Simulation summary

1. [AsO2(C2O4)(OH)]2− in water, distorted tetrahedral, singlet, ligand bound by 1 carboxyl O; ligand, in any protonation state: oxalate: ωB97M-V/SMD//B3LYP-D4 with no outer waters Wiberg bond order from As to the ligand's carboxyl O 0.53, lowest Wiberg bond order from As to oxo 1.15, highest Wiberg bond order from As to oxo 1.16, Wiberg bond order from As to hydroxide 0.72